{"compound": "V2NiAu", "space_group": "P4/mmm", "method": "r2SCAN", "magnetic moment [μB per atom]": 0.00}
{"compound": "SrCa2SnN", "space_group": "P4/mmm", "method": "r²SCAN+rVV10", "magnetic moment [μB per atom]": 0.04}
{"compound": "Cu2GaAlO2(AsO4)2", "space_group": "P2_1", "method": "r²SCAN+U", "magnetic moment [μB per atom]": 0.00}
{"compound": "Sc11Pd4In9", "space_group": "Cmmm", "method": "r2SCAN", "magnetic moment [μB per atom]": 0.03}
{"compound": "MnAu6In", "space_group": "P4/mmm", "method": "r2SCAN", "magnetic moment [μB per atom]": 0.00}
{"compound": "Ni6Pt2Ge", "space_group": "C2/m", "method": "r2SCAN", "magnetic moment [μB per atom]": 0.43}
{"compound": "CsNaVSe3", "space_group": "Cmcm", "method": "r²SCAN+rVV10", "magnetic moment [μB per atom]": 0.17}
{"compound": "RhPd12Au3", "space_group": "P4/mmm", "method": "r2SCAN", "magnetic moment [μB per atom]": 0.33}